Calculated properties

| Crystal | Case | Method | Remark | Result |
|---|---|---|---|---|
| (0001) surface of AlN with three fluorine atoms for every four outermost aluminum atoms | surface F atom (bonded to Al; 0.1 Å below the adsorbate-free surface's top heavy atom; F-Al 1.66 Å; one of 3 alike) beside intact adsorbed SiH4, at a coverage of 1.00/nm² | r2SCAN on r2SCAN+rVV10 geometries | the slab has an unscreened polarization field; a bond of the surface opens | ground-state Bader charge of F -0.85 e; Bader charge on F in the core-hole state, including the charge of the hole -0.01 e; range (max − min) of F 1s shifts over like atoms in the initial-state approximation 0.34 eV |
| amorphous InGaZnO4 with 6.9 OH per nm² | surface Zn atom (bonded to 5 O; 3.2 Å below the adsorbate-free surface's top heavy atom) beside the adsorbed product of the step O-H* + O-AlMeCl* → (O)2AlCl* + CH4 (earlier: AlMe2Cl monomer binds at O-H and loses Me as CH4), coverage 0.86 per nm² | r2SCAN+rVV10 | one small patch, and a learned potential made the glass; the surface is metastable, as it has a lower form; the product may have lower forms | shortest Zn-O bond distance 1.95 Å; largest bonded Zn–O distance 2.27 Å |
| bare, unpassivated (110) In0.5Ga0.5As | surface As atom (bonded to Ga and As, and to Cl of the adsorbate; 0.1 Å above the adsorbate-free surface's top heavy atom) beside reacted ClF3 (split into Cl (on As and In), F (on Ga), F (on In) and F (on Ga and In)), at a coverage of 0.69/nm² | r2SCAN on r2SCAN+rVV10 geometries | the alloy is an ordered stand-in; other products may be lower | ground-state Bader charge of As 0.22 e |
| the aqueous cleavage of the Si-C bond of Si(OH)3-CH3 (a cluster model of a low-k organosilicate) by acid hydrolysis with H3O⁺ | 2 further explicit waters, etchant at 1 mol/L, dissociative path | ωB97M-V/SMD//B3LYP-D4 | this method missed its lab check; in ωB97M-V/SMD it lies below a neighboring minimum, so is no barrier from that side; probably too high, as the hydronium must stay beside the bond | G_rel of the 2nd TS (H transfer, 25 °C, reference: reactants at infinite separation) 134.0 kJ mol⁻¹ |
| ZrO2:Pr (Pca2₁, 12.5% cation-site substitution, 3.12% of O sites vacant for charge balance) | σ = 0, Zr28Pr4O62 SQS (one configuration), monodomain, direction 1 = longest axis, direction 3 = +P defined from the fluorite structure | r2SCAN+rVV10 | not checked against measurements; the polar phase is strongly distorted | piezoelectric constant e33 -0.18 C/m2; piezoelectric constant e31 0.00 C/m2; piezoelectric constant e32 -0.60 C/m2; piezoelectric constant e15 0.21 C/m2; piezoelectric constant e24 0.82 C/m2 |
| the reaction (CH3)2NNH2* → CH3N(CH2)NH2* + H* on Ir(111) precovered with 7.8 NH per nm² | 1.03 nm² cell | RPBE//rev-vdW-DF2 | the layer has a lower arrangement that the search missed | barrier height from the adsorbed reactant to the transition state 1.91 eV; ETS relative to the gas-phase reactant 1.83 eV |
| antipolar orthorhombic (Pbca) ZrO2 doped with 6.25 cat.% Lu, charge-compensated by oxygen vacancies on 1.56% of the O sites | coherent with the (001) plane of the polar phase at 0% biaxial strain, in its own most stable orientation, one SQS supercell (Zr30Lu2O63) | PBEsol | not checked against measurements | ΔE relative to the polar Pca2_1 film -6.1 meV per formula unit |
| gaseous MgCp(SiH3) | name: (cyclopentadienyl)(silyl)magnesium | ωB97M-V//ωB97X-D3(BJ) | - | E(cation, optimized) − E(cation, neutral geometry) -0.71 eV |
| the reaction Mo(PhEt)2* → Mo(cyclo[C(CHCH3)CHCHCHCHCH])(PhEt)* + H* on Mo(110) precovered with 4.6 NH per nm² | 1.75 nm² cell, PhEt: ethylbenzene | rev-vdW-DF2 | this method missed its lab check on clean surfaces' barriers; the barrier may be far too high, as the path may not begin at the reactant's lowest pose | barrier height from the adsorbed reactant to the transition state 0.41 eV |
| low-cristobalite SiO2 (101) facet terminated by single silanols at 4.9/nm² | Sb atom (in C2H6NSb; bonded to N, and to O of the surface) of the adsorbed product of the step O-Sb(NMe2)2* + H → O-Sb(NMe2)* + HNMe2 (earlier: Sb(NMe2)3 binds at O-H and loses NMe2 as HNMe2), at a coverage of 0.61/nm² | HSE06 ΔSCF on r2SCAN+rVV10 geometries | its lab check passed, but had no case like this; its calibration, in a metal, may not carry over; the product may have lower forms; less sure, as electrons probably drifted into a level that the hole pulls down; about the mean of a spin-split line | binding energy Eb of the antimony 3d5/2 level with respect to the vacuum level of the surface without adsorbates (calibrated to one measured line) 535.19 eV |
| bare Cu2O(111) | Cl atom (in Cl4Si2; bonded to Si, and to Cu of the surface) of reacted Si2Cl6 (split into Cl4Si2 (on Cu and O) and 2 × Cl (on Cu)), coverage 0.81 per nm² | r2SCAN on r2SCAN+rVV10 geometries | another termination may be more stable; the surface is metastable, as it has a lower form; other products may be lower | ground-state Bader charge of Cl -0.68 e; Bader charge on Cl in the core-hole state, including the charge of the hole -0.05 e; change in adsorbate Bader electron population from the ground state to the core-hole state (overestimates electron transfer) 0.27 |
| amorphous Ga-Zn oxide (Ga:Zn = 1:2) | O atom (bonded to 1 Ga and 3 Zn; to 1 Ga and 2 Zn without the defect; 2.49 Å from the defect) at interstitial H (charge -1; as H on metal; nearest metals Zn at 1.7 Å, Ga at 1.7 Å, Ga at 2.7 Å, Zn at 2.8 Å and Zn at 3.1 Å) | HSE06 on r2SCAN geometries | such values missed their lab check; a learned potential made the glass; usually not the lowest form at this charge | C_Q (e²qQ/h) of ¹⁷O 2.94 MHz |